Calculated properties

## monoclinic HfO2 in P21/c, N on O's site next to interstitial Cu, charge -1, spin 1/2, on the O site with 4 Hf at a mean 2.20 Å, about C1 symmetry, nucleus: Hf with 7 O at 2.03 to 2.29 Å, 4.3 Å from the atom with the most spin
DD-PBE0 on HSE06 geometries results
remark: this charge is never the stable one
net spin on the atom (in its Voronoi cell): 0.016 electrons

## a shorted capacitor of tetragonal (P4mm) PbTiO3 (001) on SrO-ended SrRuO3(001) and under SrO-ended SrVO3(001), 17 cation planes thick, ending in TiO2, cubic perovskite SrRuO3 and cubic perovskite SrVO3 strained to fit the film, abrupt single-domain model, polarized away from the top interface
LDA on r2SCAN+rVV10 geometries results
remark: not checked against measurements; carriers spilled into the film in r2SCAN+rVV10, so barriers and fields reflect a pinned band edge, not the interface
out-of-plane electric field in the film (negative if it opposes the polarization): -3.2 MV/cm

## alpha-aluminum(III) oxide in R-3c, (N_O–Ga_Al) defect complex, charge +2, spin 1/2, about C1 symmetry, nucleus: O with 1 N at 1.44 Å and 3 Al at 1.87 to 2.15 Å, 1.44 Å from the atom with the most spin
r2SCAN on HSE06 geometries results
quadrupole coupling eQVzz/h of ¹⁷O: -13.3 MHz
net spin on the atom (in its Voronoi cell): 0.065 electrons

## amorphous mixed oxide of indium, gallium and zinc in the atomic proportions 1:3:6, Zn atom (bonded to 4 O; 3.30 Å from the defect) at an O vacancy with one H 3.6 Å away (charge -1; as H on metal; the missing O was bonded to 4 Zn; the metals nearest to the vacant site are Zn at 1.6 Å, In at 1.6 Å, Zn at 1.9 Å, Zn at 3.3 Å and Zn at 3.5 Å)
HSE06 on r2SCAN geometries results
remark: such values missed their lab check; a learned potential made the glass; metals trap two of the electrons, and in HSE06 such forms are almost never as stable as charge +1
quadrupole coupling C_Q of ⁶⁷Zn: -15.3 MHz

## amorphous HfO2 on amorphous In3GaZn2O8, O atom (bonded to 2 Hf at 1.97 to 2.03 Å and 1 Zn at 2.16 Å; 5.2 Å from the defect's centre; 1.3 Å into the amorphous HfO2 from the interface) at an O vacancy with added 2 H (charge +2; 0.4 Å into the amorphous In3GaZn2O8 from the interface) in a stack
HSE06 ΔSCF results
remark: atoms' shifts narrowly missed their lab check; one small model of the interface
core-level O 1s binding-energy shift (relative to the mean line inside the amorphous HfO2 without the defect): -0.26 eV

## a Ge vacancy near the interface of HfO2 on Ge(001), 1.8 Å into the Ge from interface 1, the upper (001) face of Ge against HfO2, at a site bonded to 4 Ge
HSE results
remark: one site in one model; one charge is only metastable; includes a wider rearrangement of the stack; not converged with the cell's size; this method missed its lab check
transition level above valence band of amorphous HfO2 (-2/-3): 3.94 eV
transition level below conduction band of amorphous HfO2 (-2/-3): 1.61 eV
transition level above valence band of Ge (-2/-4): 1.63 eV
transition level below conduction band of Ge (-2/-4): -0.96 eV
transition level above valence band of amorphous HfO2 (-2/-4): 3.50 eV
transition level below conduction band of amorphous HfO2 (-2/-4): 2.06 eV

## Gd-substituted polar orthorhombic Hf0.75Zr0.25O2 with Gd on 6.25% of cation sites and 1.56% of the O sites vacant to compensate it, fully relaxed, single Hf23Zr7Gd2O63 SQS
LDA results
remark: not checked against measurements
mean optical permittivity: 5.18

## hafnium zirconate (HfZrO4) in Pc, (C_O–Al_Zr) defect complex, polar orthorhombic phase, Hf and Zr in alternate (001) planes, charge 0, spin 1/2, on the O site with 1 Hf and 2 Zr at a mean 2.11 Å, about C1 symmetry, nucleus: Zr with 7 O at 2.11 to 2.29 Å, 3.09 Å from the atom with the most spin
r2SCAN on HSE06 geometries results
quadrupole coupling eQVzz/h of ⁹¹Zr: 15.2 MHz
net spin on the atom (in its Voronoi cell): 0.010 electrons

## bare RuO2(110), ordered monolayer of the phosphonic acid C8H19O3P (R-PO(OH)2 → RPO3H* + H*, R = octyl, H* on a surface anion)
optB88-vdW on rev-vdW-DF2 geometries results
remark: not checked against measurements; r2SCAN+rVV10's magnetism here may be an artefact; a small difference, which magnifies errors; at one density or more, not every molecule is bonded to the surface; at one density or more, protons moved, so the layer isn't quite the equation's product; at one density or more, without spin, though the layer may be magnetic
reaction energy per added molecule (on going from 3.40 to 5.10 per nm², negative if favourable): -2.3 eV

## clean C54 TiSi2(001) surface, surface Ti atom (bonded to 7 Si, and to N of the adsorbate; 0.2 Å above the adsorbate-free surface's top heavy atom; one of 2 alike) beside intact adsorbed Ta(NtBu)(NEt2)3, at a coverage of 0.64/nm²
r2SCAN on r2SCAN+rVV10 geometries results
remark: the thin slab distorts; the surface is metastable, as it has a lower form; partly dissociated, with a bond stretched by over 18%; at best metastable, as a reacted form is lower; a bond of the surface opens
Bader charge of Ti (ground state): 1.39 e
Bader charge of Ti (with the core hole, counting its charge): 0.98 e
range of the initial-state Ti 2p3/2 shifts over the like atoms (highest less lowest): 0.16 eV

## RhCl(PF3)2* on CH3-precovered Rh(211), 7.9 CH3 nm⁻², in-plane cell area 1.78 nm²
rev-vdW-DF2 results
remark: this method missed its lab check on clean surfaces; the layer rearranges into a higher form than its reference, and a lower one may exist; a pose with a barely broken bond is lower; an adsorbed state may be short-lived; the search may have missed a lower arrangement of the layer
adsorption energy (negative if bound): -0.95 eV

## In-Zn-O in the amorphous phase (In:Zn at. ratio 2:1), In atom (neighbours O at 2.12, 2.16, 2.16 and 2.20 Å; H at 1.82 Å; nearest metal In at 3.24 Å; 1.82 Å from the defect) at an O vacancy holding two H (charge 0; as two H on metals; the missing O was bonded to 4 In; nearest metals In at 1.7 Å, In at 2.4 Å, In at 2.4 Å, In at 2.8 Å and Zn at 3.7 Å)
LAK ΔSCF on r2SCAN geometries results
remark: not checked against measurements; a learned potential made the glass; includes a lasting rearrangement of the glass
core-level In 3d binding-energy shift (relative to its element's mean in the defect-free film): 0.09 eV

## reaction TiCl2* + H* → TiCl* + HCl* on the Si/Ti-terminated Ti5Si3(0001) surface
r2SCAN+rVV10//rev-vdW-DF2 results
remark: the same calculation in rev-vdW-DF2 missed its lab check; run without spin, with rev-vdW-DF2's change with spin added; the program warned about an electronic state; the path's real top is probably higher; probably too high; only an estimate, as no saddle converged
activation barrier from the separately adsorbed reactants: 3.90 eV

## antiparallel bilayer of H-WTe2 on HfS2 in AbC AcA stacking, site letters run upward, cations lowercase and anions uppercase, layers constrained to equal in-plane lattice constants
rev-vdW-DF2 results
remark: not checked against measurements; rough, as the gap is nearly or fully closed; sensitive to the choice of valence shells
interlayer spacing between the facing atomic planes: 3.157 Å

## Ga-Zn-O in the amorphous phase (Ga:Zn at. ratio 1:5), O atom (bonded to 1 Ga and 3 Zn; 3.21 Å from the defect) at an O vacancy holding one H (charge +1; as H on metal; the missing O was bonded to 1 Ga and 3 Zn; nearest metals Zn at 1.9 Å, Ga at 2.0 Å, Zn at 2.0 Å, Zn at 2.4 Å and Zn at 3.1 Å)
LAK on r2SCAN geometries results
remark: such values missed their lab check; a learned potential made the glass; the sign means little, as η is near 1
quadrupole coupling C_Q of ¹⁷O: -1.65 MHz

## OH-terminated α-cristobalite SiO2(101), 4.9 single SiOH/nm², reaction O-Zr(C5H5)(NMe2)2* + O3 → O-Zr(C5H5)(NMe2)(NMeCH2-OOOH)* (oxidant's insertion; following O-H* + ZrCp(NMe2)3 → O-Zr(C5H5)(NMe2)2* + HNMe2; the grafted Zr is bonded to one O of the surface), A = 1.63 nm² per surface cell
rev-vdW-DF2//r2SCAN+rVV10 results
remark: not checked against measurements; a higher saddle may lie on the way; a lower path may exist; one determinant describes ozone poorly
transition-state energy (relative to the separated reactants): -0.64 eV
reverse barrier: 1.74 eV

## amorphous mixed oxide of indium, gallium and zinc in the atomic proportions 3:2:1, O atom (bonded to 3 In at 2.03 to 2.12 Å), sample 6, generated by quenching, no defect introduced
r²SCAN results
remark: such values missed their lab check; a learned potential made the glass; the sign means little, as η is near 1
quadrupole coupling C_Q of ¹⁷O: 4.93 MHz
field-gradient asymmetry η: 0.98

## In-Zn-O in the amorphous phase (In:Zn at. ratio 1:2), Zn atom (bonded to 4 O; 2.50 Å from the defect) at an O vacancy (charge +2; the missing O was bonded to 2 In and 2 Zn; nearest metals In at 2.4 Å, In at 2.4 Å, Zn at 2.5 Å, Zn at 2.5 Å and Zn at 2.8 Å)
r²SCAN results
remark: such values missed their lab check; a learned potential made the glass; includes a lasting rearrangement of the glass
quadrupole coupling C_Q of ⁶⁷Zn: -34.0 MHz
field-gradient asymmetry η: 0.30

## clean GaN(10-10), surface Ga atom (bonded to 3 N, and to Co of the adsorbate; 0.1 Å above the adsorbate-free surface's top heavy atom) beside intact adsorbed CoCp(CO)2, at a coverage of 1.01/nm²
HSE06 ΔSCF on r2SCAN+rVV10 geometries results
remark: its lab check passed, but had no case like this; its calibration, in a metal, may not carry over
core-level Ga 2p3/2 binding energy (from the vacuum level of the adsorbate-free surface, calibrated to one measured line): 1122.05 eV

## gas-phase GeH4 activation by Ru(CH2CHCHCH2)(CO)2 through oxidative addition to yield RuH(CH2CHCHCH2)(GeH3)(CO)2
r2SCAN-D4//ωB97X-D3(BJ) results
remark: the same calculation in ωB97M-V missed its lab check on transition metals' reaction enthalpies; a species has a lower, rearranged form
reaction enthalpy at 298 K: -103.6 kJ/mol

## rhombohedral perovskite lanthanum aluminium oxide, Be_i, most stable configuration on the diffusion path
GGA-PBEsol results
remark: rough, as the host's stress is far from linear; a rival form or path lies close; not checked against measurements
relaxation volume (charge +2, Fermi level at the valence band top): 11.4 Å³
relaxation volume (charge +2, Fermi level at the conduction band bottom): 9.1 Å³

## gas-phase oxygen transfer WCp2 + N2O → WOCp2 + N2
ωB97M-V//ωB97X-D3(BJ) results
remark: this method missed its lab check on activation energies; strong spin-orbit coupling is left out; a far lower saddle may exist
activation enthalpy at 298 K (from separated reactants, triplet path): 53.4 kJ/mol

## amorphous In-Ga-Zn oxide (In:Ga:Zn = 5:1:6), O atom (bonded to 4 In; 3.52 Å from the defect) at interstitial H (charge -1; as H on metal; nearest metals Zn at 1.6 Å, In at 2.6 Å, Zn at 2.7 Å, Ga at 3.1 Å and Zn at 3.1 Å)
LAK on r2SCAN geometries results
remark: such values missed their lab check; a learned potential made the glass; usually not the lowest form at this charge; includes a lasting rearrangement of the glass
quadrupole coupling C_Q of ¹⁷O: -2.81 MHz

## Al2SiO5 on GaN(0001), N atom (bonded to 1 Si at 1.70 Å and 3 Ga at 2.02 to 2.08 Å; bonded to the added Si; 1.5 Å into the GaN from the interface at the Ga face (0001) of GaN) at a Ga dangling bond (backed by three N) with Si in place of the Ga (charge +2; 1.4 Å into the GaN from the interface at the Ga face (0001) of GaN) in a stack
PBEsol ΔSCF on HSE06 geometries results
remark: atoms' shifts narrowly missed their lab check; one small model of the interface
core-level N 1s binding-energy shift (relative to the same atom without the defect): 1.63 eV
initial-state part of the N 1s shift (relative to the same atom without the defect): 1.59 eV
final-state (screening) part of the N 1s shift (relative to the same atom without the defect): 0.04 eV

## La2O3(0001) (hexagonal, hydroxylated, 10.0 OH/nm²), surface O atom (bonded to 2 La, and to Ta of the adsorbate; 0.2 Å above the adsorbate-free surface's top heavy atom) beside the adsorbed product of the step O-H* + TaCl5 → O-TaCl4* + HCl, at a coverage of 0.83/nm²
r2SCAN on r2SCAN+rVV10 geometries results
remark: one of several forms of this termination; the surface is metastable, as it has a lower form; the product may have lower forms
Bader charge of O (ground state): -1.02 e

## β-ZrF4(100) with one ZrF4 adunit, reaction Zr* + F* + Hacnac(g) → Zr(acnac)* + HF(g) (acnac = 4-iminopent-2-en-2-olate) at the added Zr atom (originally bonded to 6 F), surface area of 1.54 nm² per cell
r2SCAN+rVV10 results
remark: not checked against measurements
reaction energy of the ligand's uptake: -0.76 eV

## amorphous mixed oxide of indium, gallium and zinc in the atomic proportions 4:1:1, Ga atom (bonded to 5 O; 3.86 Å from the defect) at interstitial H (charge -1; as H on metal; nearest metals Zn at 1.6 Å, In at 2.4 Å, Ga at 2.9 Å, In at 3.0 Å and In at 3.0 Å)
HSE06 on r2SCAN geometries results
remark: such values missed their lab check; a learned potential made the glass; usually not the lowest form at this charge
quadrupole coupling C_Q of ⁷¹Ga: 16.7 MHz

## boron nitride (BN) in F-43m, Nb_B
r2SCAN with HSE06 band edges results
zero phonon line (hole capture at charge 0): 3.53 eV
relaxation energy (hole capture at charge 0): 0.45 eV
mean phonon energy (hole capture at charge 0): 130 meV
lower bound on the Huang Rhys factor (hole capture at charge 0): 3.4
classical barrier to nonradiative capture (hole capture at charge 0): 5.28 eV
emission width at 300 K (hole capture at charge 0): 0.57 eV

## silicon carbodiimide nitride (Si2CN4) in Aea2, Cr_C
G0W0@r2SCAN + r2SCAN relaxation energies results
remark: less sure for a partly filled d or f shell; the host's gap may be too narrow; not converged with the cell's size; not checked against measurements
transition level above valence band (+2/+1): 1.00 eV

## Co migration along the Σ5 (210)[001] symmetric tilt grain boundary in fcc Ir
r²SCAN results
remark: this method missed its lab check
energy of the substitutional Co above the most stable state of Co there: 0.00 eV
energy of the pair of substitutional Co and a vacancy on Ir sites above the most stable state of Co there: 1.29 eV
energy of the Co interstitial or interstitialcy above the most stable state of Co there: 0.73 eV

## gas-phase abstraction Ti(N(CH3)2)3Cp + OH → Ti(CH3NCH2)(N(CH3)2)2Cp + H2O
ωB97X-D3(BJ) results
reaction entropy at 298 K and 1 bar: 12.3 J/(mol K)
zero-point contribution to the reaction enthalpy: -0.1 kJ/mol

## amorphous Ga-Zn oxide (Ga:Zn = 1:2), Ga atom (bonded to 4 O at 1.82 to 1.88 Å), defect-free, quenched sample 3
r²SCAN results
remark: such values missed their lab check; a learned potential made the glass; the sign means little, as η is near 1
quadrupole coupling C_Q of ⁷¹Ga: -15.4 MHz
field-gradient asymmetry η: 0.96